When NbCoNiAl (110) (#216) (film 8.3 angstroms in thickness) is calculated with PBEsol, the density of states within about 0.2 eV of the Fermi level is 0.889 states/eV per atom, the largest spin moment on one atom is 0.000 μB and the spin polarisation near the Fermi level is -1.99 %.

We ran PBEsol on Y8Al (101) (#139) (film 8.7 angstroms in thickness) and found that its density of states within about 0.2 eV of the Fermi level is 1.703 states/eV per atom.

When La2Ni2Ga (100) (#65) (film 3.9 angstroms in thickness) is calculated with HSE06, the density of states within about 0.2 eV of the Fermi level is 0.599 states/eV per atom.

We ran PBEsol on Sc3Cu (010) (#71) (film 9.5 angstroms in thickness) and found that its density of states within about 0.2 eV of the Fermi level is 1.718 states/eV per atom.